## monoclinic ZrO2 [P21/c], Cl on O's site next to La on Zr's site, charge +1, spin 1/2, on the O site with 3 Zr at a mean 2.09 Å, about C1 symmetry, nucleus: Zr with 6 O at 2.03 to 2.32 Å and 1 Cl at 2.49 Å, 2.32 Å from the atom with the most spin
DFT-HSE06 results
remark: this charge is never the stable one
quadrupole coupling eQVzz/h of ⁹¹Zr: 63.3 MHz
field-gradient asymmetry η: 0.82
net spin on the atom (in its Voronoi cell): -0.008 electrons
net s spin on the atom (in its PAW sphere): -0.001 electrons
net d spin on the atom (in its PAW sphere): -0.005 electrons

## a Ge dangling bond (backed by three Si) near the interface of SiO2 on relaxed Si0.75Ge0.25(001), 0.5 Å into the Si0.75Ge0.25 from interface 2, total charge +1, reaction: Ge-H → bare Ge + H in a nearby bond
HISS results
remark: one path at one site in one model; the same calculation in HSE06 missed its lab check
energy of the transition state relative to the neutral passivated site alone and a hole at the valence edge of Si0.75Ge0.25: 2.38 eV